First-principles data

compound	space group	case	functional	result
wurtzite aluminum nitride	#186	V_N–Si_Al complex, spin-1/2 center with charge +1, near-Cs symmetry	DFT-HSE06	total spin population on the Al atoms 0.38 electrons; total spin population on the N atoms 0.28 electrons; total spin population on the Si atoms 0.34 electrons
theta-alumina	-	N_O–Ga_Al complex, charge state 0, S = 1/2, at the Al site coordinated by 4 O (mean bond length 1.77 Å) and the O site coordinated by 3 Al (mean bond length 1.79 Å), approximately C1 symmetry	DD-PBE0 on HSE06 geometries	total spin population on the Al atoms 0.00 electrons; total spin population on the Ga atoms 0.00 electrons; total spin population on the N atoms 0.87 electrons; total spin population on the O atoms 0.13 electrons